DFT results

Task: estimate the r2SCAN+rVV10 on a learned potential's paths result for Ba migration by the vacancy mechanism in Ba3GeO in Pnma (charge: 2, path: the easiest that leads in all three directions).
Answer: migration barrier E_m for 3D percolation 0.47 eV

Q: What does r2SCAN give for N2ScZr2 (011) in Immm, no. 71 (outermost layer Zr, subsurface N)?
A: The mean tensile surface stress (τ_11 + τ_22)/2 is 2.3 N/m.

Task: estimate the r2SCAN+rVV10 result for C12H16CaK2N12O16 (110) in C2/m, no. 12 (outermost layer 2 H, subsurface 2 O).
Answer: H surface-atom displacement along the outward normal, referenced to the slab center 0.04 angstrom

Task: estimate the HSE06 result for AlBi2BrCl4Se2 in P-1, no. 2.
Answer: calculated E_g (1L) 1.88 eV